Calculated properties

When the reaction O-H* + RuCp2 → O-Ru(C5H5)* + CpH (RuCp2 = bis(cyclopentadienyl)ruthenium) on (0001) face of 4H-SiC with a single OH on every outermost silicon (surface cell area 0.98 nm², p = 10 Pa) is calculated with transition-state theory on ωB97M-V//r2SCAN+rVV10 (remark: not checked against measurements; on the hexagonally stacked one of this polytype's two terraces), the E$_A$ (Arrhenius) for volatile product desorption at 250 °C is 0.31 eV and the log10 k$_{des}$ (k$_{des}$ in s⁻¹) for the gaseous product at 250 °C is 12.5.
We ran transition-state theory on optB88-vdW//r2SCAN+rVV10 on the reaction Hf(NMe2)4 → Hf(NMe2)3* + NMe2* (Hf(NMe2)4 = tetrakis(dimethylamido)hafnium) at a full inhibitor layer of aniline (bound by aniline + OH* → C6H6N* + H2O; 4.6 per nm²) on hydroxylated monoclinic HfO2(-111), with 2.3 terminal OH and 2.3 bridging OH per nm² (1.31 nm² cell, gas at 10 Pa) (remark: not checked against measurements; from a constrained structure, not a true saddle; the final products' energy is unknown; the inhibitors move aside, over an unknown barrier; with estimated vibrations) and found that its log10(net TOF / s⁻¹) at 150 °C, without competing reactions is -146.8, its log10(net TOF / s⁻¹) at 250 °C, without competing reactions is -120.4 and its log10(net TOF / s⁻¹) at 350 °C, without competing reactions is -102.5.
We ran transition-state theory on r2SCAN+rVV10 on the reaction Si-H* + MoCl5 → Si-MoCl4* + HCl on 2×1 reconstruction of the Si$_{0.5}$Ge$_{0.5}$ (100) surface terminated with one hydrogen per dimerized atom (surface cell area 1.22 nm², p = 10 Pa) (remark: this method missed its lab check on sticking probabilities; one random arrangement of the alloy; with estimated vibrations) and found that its log10(ν / s⁻¹) of the reaction out of the adsorbed state at 250 °C is 12.5 and its log10 of the forward rate constant from the adsorbed state (s⁻¹) at 250 °C is 5.9.
When the reaction RuO4 → RuO3(Cl)* + O* (insertion of its Ru=O into the surface's bond to Cl, with what it took from the surface in brackets, in which further bonds part too) on Cu(100) with 0.5 ML Cl in fourfold hollows, c(2×2) (1.01 nm² supercell) is calculated with optB88-vdW//r2SCAN+rVV10 (remark: r2SCAN+rVV10 missed its lab check on barriers; a higher saddle may lie on the way; the saddle may be that of another motion), the E$_a$ from the adsorbed state is 1.28 eV and the E$_{TS}$ relative to the separated reactants is 0.91 eV.
When the reaction O-H* + HfCp(NMe2)3 → O-Hf(C5H5)(NMe2)2* + HNMe2 (HfCp(NMe2)3 = (cyclopentadienyl)tris(dimethylamido)hafnium) on α-cristobalite SiO$_2$(101) with 4.9 Q³ silanols per nm² (1.63 nm² supercell) is calculated with r2SCAN+rVV10, the H–N separation at the saddle point for the bond that forms is 1.30 Å, the Hf–O separation at the saddle point for the bond that forms is 3.53 Å, the O–H separation at the saddle point for the bond that breaks is 1.20 Å, the Hf–N separation at the saddle point for the bond that breaks is 2.16 Å, the lower bound on ν$_{imag}$ of the transition state is 549 1/cm and the zero-point energy correction to the transition-state energy relative to the separated reactants is -0.02 eV.
When the reaction [C2H5O]* + HfCl4 → Cl* + [C2H5O]HfCl3 at a full inhibitor layer of ethanol (bound by EtOH → C2H5O* + ½ H2; 6.7 per nm²) on bare TiN(100) (1.78 nm² cell, gas at 10 Pa) is calculated with transition-state theory on rev-vdW-DF2//r2SCAN+rVV10 (remark: not checked against measurements; from a constrained structure, not a true saddle; the constraint may raise the top; with estimated vibrations), the log10 of the forward rate constant from the adsorbed state (s⁻¹) at 250 °C is -6.3.
We ran optB88-vdW//r2SCAN+rVV10 on the reaction Ru(acac)2(CO)2 → Ru(acac)(CO)2* + acac* (Ru(acac)2(CO)2 = bis(acetylacetonato)dicarbonylruthenium) at a full inhibitor layer of butanethiol (bound by BuSH → C4H9S* + ½ H2; 5.7 per nm²), less one molecule per cell, on bare Ru(0001) surface (1.57 nm² supercell) (remark: not checked against measurements; from a constrained structure, not a true saddle) and found that its E$_{TS}$ relative to the separated reactants is 3.45 eV, its E$_a$ from the adsorbed state is 4.52 eV and its ΔE$_{TS}$ = E$_{TS}$(with inhibitor) − E$_{TS}$(without inhibitor), best site on each surface is 6.06 eV.
We ran rev-vdW-DF2//r2SCAN+rVV10 on dicarbonyl(cyclopentadienyl)cobalt adsorbed on bare Co(0001) surface (0.84 nm² supercell) (remark: this method missed its lab check on desorption) and found that its adsorption energy of the intact molecule, negative when bound is -2.54 eV.
We ran transition-state theory on rev-vdW-DF2//r2SCAN+rVV10 on the reaction HfCl4 → HfCl3* + Cl* at a full inhibitor layer of phenylphosphonic acid (bound by PhPO3H2 → PC6H6O3* + ½ H2; 2.0 per nm²) on bare W(110) surface (surface cell area 1.48 nm², p = 10 Pa) (remark: not checked against measurements; the product can fall back, so it assumes a further step that takes 1 s; with estimated vibrations) and found that its log10(net TOF / s⁻¹) at 150 °C, without competing reactions is -4.1, its log10(net TOF / s⁻¹) at 250 °C, without competing reactions is -6.0 and its log10(net TOF / s⁻¹) at 350 °C, without competing reactions is -7.2.
When the reaction O-H* + HfCl4 → O-HfCl3* + HCl at a full inhibitor layer of aniline (bound by aniline + OH* → C6H6N* + H2O; 3.3 per nm²) on hydroxylated hexagonal La2O3(0001), with 10.0 OH per nm² (1.20 nm² cell, gas at 10 Pa) is calculated with transition-state theory on ωB97M-V//r2SCAN+rVV10 (remark: not checked against measurements; from a constrained structure, not a true saddle; the slab has a lower form; the surface has many forms, and lower ones may exist; with estimated vibrations), the log10 of the forward rate constant from the adsorbed state (s⁻¹) at 250 °C is 0.3.
When the reaction RuCpEt(CO)2 → RuC9H10O2* (in which its C bonds to the surface's N; RuCpEt(CO)2 = dicarbonyl(cyclopentadienyl)(ethyl)ruthenium) on clean c-TaN(100), distorted (1.54 nm² supercell) is calculated with optB88-vdW//r2SCAN+rVV10 (remark: not checked against measurements; a structure isn't fully relaxed; its electronic state is in doubt; the ideal slab's distortion is peculiar to this cell), the energy change from isolated reactants to adsorbed products, surface annealed is -2.50 eV.
We ran transition-state theory on HSE06-D3(BJ)//r2SCAN+rVV10 on the reaction Mo(MeCp)(CO)2(NO) → Mo(MeCp)(CO)(NO)* + CO (Mo(MeCp)(CO)2(NO) = dicarbonyl(methylcyclopentadienyl)(nitrosyl)molybdenum) on amorphous MoO$_3$ with 4.1 × 10¹⁴ OH/cm² (model of Mo native oxide) (surface cell area 1.46 nm², p = 10 Pa) (remark: r2SCAN+rVV10 missed its lab check on sticking probabilities; an upper limit; from a constrained structure, not a true saddle; one patch of a glass that a learned potential made; with estimated vibrations) and found that its Arrhenius parameter E$_a$ for the rate constant from the adsorbed state at 250 °C is 0.78 eV and its log10 of the forward rate constant from the adsorbed state (s⁻¹) at 250 °C is 4.5.